Simulation summary

Calculations on the B$_\text{Ga}$–Li$_\text{i}$ complex in wurtzite gallium mononitride (charge +1, Cs symmetry) with HSE06 at r2SCAN's lattice yield a shortest Li–N bond length at the defect of 1.863 Å and a shortest B–N bond length at the defect of 1.586 Å.